At the LC-ωPBE-D3(BJ)/SMD//B3LYP-D4 level, the reaction Ti(OH)₃-OTi(OH)₃ + CH3COOH (aq, Ti-O cleavage, TiO₂ cluster model) (3 further explicit waters, etchant at 1 mol/L, a path on which the metal first binds the new group) (remark: this method missed its lab check; no saddle was found, so a constrained structure stands in for it; includes the metal's uptake of water; the metal may hold too few waters; forms with a further bridge, which can be much lower, were left out) shows a free energy of the third transition state (Ti-O bond breaking) with respect to the isolated reactants at 25 °C of 17.7 kJ mol⁻¹. According to HISS, H interstitial in amorphous Sn-Zn-O (Sn:Zn = 1:2) (154-atom sample no. 4) (remark: a learned potential made the glass; the activation energy is too high, to judge by measurements on In-Ga-Zn oxides) has a migration energy for long-range transport measured from the global-minimum site, charge state +1 of 0.98 eV. According to hybrid DFT (HSE06), Si on Al's site next to Si on Al's site in alpha-Al2O3 (R-3c) (charge -1, spin 1/2, about C3 symmetry, nucleus: Si with 3 O at 1.79 Å and 1 Si at 2.15 Å, part of the defect and with the most spin) (remark: this charge is never the stable one; the isotropic part lacks core polarization) has a weakest principal silicon-29 hyperfine coupling of -1275 MHz, a ²⁹Si hyperfine parameter A2 (principal values ordered by magnitude) of -1275 MHz and a largest-magnitude principal component of A(²⁹Si) of -1448 MHz. At the LAK on r2SCAN geometries level, InAs (F-43m) with N on 6.25% of the As sites (1.1×10²¹ cm⁻³) (periodic array of neutral dopants, at the undoped r2SCAN+rVV10 lattice, no spin-orbit coupling) (remark: not checked against measurements) shows a calculated undoped band-gap energy Eg0 of 0.594 eV and a calculated doped-supercell band gap (filled to empty bands, sampled k-points) of 0.086 eV.